DFT results

Within r2SCAN meta-GGA, the (110) surface of tetragonal Mg2SeTe (I-42d) (8.8 Å film) is found to have an electron affinity of 3.04 eV.

The (100) surface of tetragonal Y2VAsO8 (I-4m2) (3.5 Å film) was studied in vdW-DF-cx, where its electron affinity equals 3.51 eV.

Within optB86b-vdW, an atomically thin sheet of Pd3V2S8 (palladium vanadium sulfide) is found to have an electron affinity of 5.19 eV.

Within r2SCAN meta-GGA, the (100) surface of tetragonal Pb2OF2 (P42/nmc) (8.2 Å film) is found to have an electron affinity of 2.64 eV.